DFT results

Rb2KTeH (P4/mmm), +3% uniaxial strain along [100] by SG4 => average volume per atom 33.7 Å^3/atom